Computed values

| Crystal | Space group | System | Method | Result |
|---|---|---|---|---|
| tetragonal Pd<sub>9</sub>AgBi<sub>2</sub> | P4/mmm | at 2 GPa | r²SCAN+SOC | density of electronic states g(E) within roughly 0.4 eV on either side of the Fermi level 0.607 states/eV per atom |
| orthorhombic Mg<sub>3</sub>YTe<sub>4</sub> | Cmmm | - | PET-OMAD-S (machine-learned potential) | E<sub>form</sub> -0.98 eV per atom |